First-principles data

Y3Fe7Al2 [No. 166] / r2SCAN meta-GGA / 11 component of the elastic stiffness tensor in Voigt notation 180 GPa / 12 component of the elastic stiffness tensor in Voigt notation 54.2 GPa / 13 component of the elastic stiffness tensor in Voigt notation 45.3 GPa / 33 component of the elastic stiffness tensor in Voigt notation 197 GPa / 44 component of the elastic stiffness tensor in Voigt notation 59.5 GPa / 14 component of the elastic stiffness tensor in Voigt notation 4.4 GPa
Na2Ni(AsO4)(CO3) [No. 11] / r2SCAN+U / mean combined spin moment of each Ni atom and the polarization it induces 1 μB
Hf2Fe3Si4 [Cmce] / r2SCAN meta-GGA / mean atoms-in-molecules (AIM) charge on Hf 1.58 e / mean atoms-in-molecules (AIM) charge on Fe -0.45 e / mean atoms-in-molecules (AIM) charge on Si -0.45 e
Gd11Y5O24 [C2] / r2SCAN meta-GGA / effective density of states at the valence band edge at 300 K 6.9e+20 cm^-3 / E(VB) − E(VB−1) in the spin channel of the valence-band maximum 0.00 eV / E_VBM − E_VBM(opposite spin) 0.02 eV